Calculated properties

GaN (gallium nitride), Li–Fe complex (LiGa–FeGa), charge 0, spin 5/2, about C1 symmetry, nucleus: Ga with 4 N at 1.93 to 1.96 Å, 3.2 Å from the atom with the most spin
functional: DD-PBE0 on HSE06 geometries
remark: the ground state is unsure; may be spin-contaminated; the isotropic part lacks core polarization
Fermi contact term for ⁶⁹Ga: 17.5 MHz
axial hyperfine coupling constant b of ⁶⁹Ga (with A∥ = a + 2b): 1.92 MHz